Calculated properties

amorphous SiO2 surface model (OH coverage = 4.1 nm⁻²), band of the rock of CH3 bonded to Si (mixed with the torsion of OH bonded to Si; the 2nd highest in wavenumber of 3 such; one mode per cell) at the reacting site after the step O-H* + SiMe3(OMe) → O-SiMe2(OMe)* + CH4, 1.5 nm² surface cell; r2SCAN+rVV10 (remark: not checked against measurements; one small patch, and a learned potential made the glass; the product may have lower forms); surface-normal component of the infrared intensity per cell 27 km/mol
(2×1) Si(001) with H termination everywhere else, band of the antisymmetric B-H stretch of BH2 bonded to two Si (one mode per cell) at the reacting site after the step BH3(g) → BH2* + H* (at neighbouring atoms of two dimers in one row (bare Si and bare Si)), 2.4 nm² surface cell; r2SCAN+rVV10 (remark: not checked against measurements; the product may have lower forms); surface-normal component of the infrared intensity per cell 7.3 km/mol